crystal  case  functional  remark  electron affinity (from the bulk band edge, polarization's positive face) [eV]  electron affinity (from the bulk band edge, polarization's negative face) [eV]
unsupported 6-cation-layer (011) slab cleaved from ferroelectric o-ZrO2 (Pca21)  polar axis ∥ c, H2O adsorbed on both sides (3 per side per 38 Å² cell), the positive side losing 1 H⁺ per cell to the negative side  r2SCAN+rVV10  not checked against measurements; sensitive to the arrangement of H; the k-mesh can miss a band edge  2.08  1.80